Simulation summary

When tetragonal Hg1 Mn1 S2 (P-4m2, no. 115) is calculated with r2SCAN, the atomic volume is 23.6 Å3/atom.
When cubic Be1 F6 Na2 Zn1 (Fm-3m, no. 225) is calculated with r²SCAN+U, the bulk modulus K is 100 GPa.